First-principles data

| Compound | Case | Theory | Remark | Result |
|---|---|---|---|---|
| rhodium thermal ALD on Rh(111), metal precursor [RhCl(PF3)2]2, co-reactant CH3CH(CH3)OH | doses: 10 Pa for 2 s then 100 Pa for 10 s, with 5 s purges | a mean-field microkinetic model on r²SCAN+rVV10//rev-vdW-DF2 (worse than guessing on published processes) | this model missed its lab check; the slab's lower magnetic state isn't used; unlimited, CVD-like growth from an endless supply of gas | net Rh growth per cycle at 400 °C 0.17 atoms/nm² |
| thermally driven atomic layer deposition of RhSi on RhSi(011) (MnP prototype, b < a < c, Si termination) with the Rh(CH2CHCH2)(CO)2 half-cycle followed by the Si2H6 half-cycle | doses: 10 Pa for 2 s then 100 Pa for 10 s, with 5 s purges | a mean-field microkinetic model on optB88-vdW//rev-vdW-DF2 (worse than guessing on published processes) | this model missed its lab check; growth from the precursor alone may be false; the model has no sink for the precursor's carbon, so any that stays limits growth; unlimited, CVD-like growth from an endless supply of gas, with solid C favoured; the amount may depend on the film's assumed reach | net Rh growth per cycle at 400 °C 18 atoms/nm²; net Si growth per cycle at 400 °C 24 atoms/nm² |